[HSE06 hybrid DFT] Ru7MnTa4Hf4 in P-43m: density of states within about 0.4 eV of the Fermi energy = 0.516 states/eV per atom
[r2SCAN+rVV10] PtPb2 in I4/mcm, Ag substituting for Pb, 1 in 16: density of states within about 0.4 eV of the Fermi energy = 0.456 states/eV per atom
[BLYP] Pt3HfY2Si4 in P-4m2, point defect Ni_Pt (8-fold site), sublattice concentration 1/9: density of states within about 0.4 eV of the Fermi energy = 0.375 states/eV per atom
[HSE06 hybrid DFT] AuPt3Ca2Ge4 in P-4m2, neutral point defect Au_i, 30-site supercell: density of states within about 0.4 eV of the Fermi energy = 0.326 states/eV per atom